Calculated properties

Task: estimate the HISS result for one added water molecule (whole or as two hydroxyls) in amorphous InGaZnO4 (cooled at 3 K/ps) (remark: a learned potential made the glass; not checked against measurements, and a related check on crystals missed).
Answer: standard deviation over sites beside voids of the energy as two hydroxyls less that as the whole molecule 0.48 eV